slab model of the monoclinic Hf₀.₅Zr₀.₅O₂ (011) surface (P21/c, free-standing, 8 cation layers), Hf and Zr in alternate planes, at -1.5% biaxial strain, bare by r2SCAN+rVV10 (remark: not checked against measurements) -> mean Bader charge of the cations in cation layer 7 from the higher-vacuum-level face 2.63 e, mean Bader charge of the cations in cation layer 8 from the higher-vacuum-level face 2.58 e
free-standing (011) slab of polar orthorhombic (Pca21) HfO₂ with 8 cation layers, polar axis c, with 2 H2O taken up on each face and 1 × (H⁺ taken off on the positive face and H⁺ added on the negative face) per 37 Å² cell by r2SCAN+rVV10 (remark: not checked against measurements) -> average net cation charge from Bader analysis in cation layer 7, counted from the face with positive bound charge 2.66 e, average net cation charge from Bader analysis in cation layer 8, counted from the face with positive bound charge 2.64 e
free-standing (101) slab of polar orthorhombic (Pca21) ZrO₂ with 8 cation layers, polar axis c, with 1 × (O replaced by N on the positive face and O replaced by F on the negative face) per 37 Å² cell by r2SCAN+rVV10 (remark: not checked against measurements) -> average net cation charge from Bader analysis in cation layer 7, counted from the face with positive bound charge 2.68 e, average net cation charge from Bader analysis in cation layer 8, counted from the face with positive bound charge 2.64 e